With r2SCAN meta-GGA, we obtain for C4NbTaTi2 (space group P2/m) a mean interband ε″ (800–2500 nm) of 8.4.